According to WC, Pd5La (P6/mmm, No. 191) ((0001) biaxial strain, ε = +3%) has a D(E) averaged from about 0.2 eV below to about 0.2 eV above EF of 0.830 states/eV per atom, an E_strain of 21.05 meV/atom and a mean in-plane stress (negative in compression) of 5.957 GPa.